Simulation summary

1. hydroxylated (0001) surface of α-Al2O3 with a bridging OH density of 15.3 nm⁻², reaction O-H* + HfCl4 → O-HfCl3* + HCl (first ligand exchange), 1.37 nm² slab cell: RPBE//r2SCAN+rVV10 (remark: r2SCAN+rVV10 missed its lab check on barriers) activation barrier (from the adsorbed state) 0.95 eV, transition-state energy (relative to the separated reactants) 0.35 eV